First-principles data

Formula  Symmetry  Method  Volume per atom [Å³/atom]
Lu3SeP2  Immm  PET-OMat-S (machine-learned potential)  22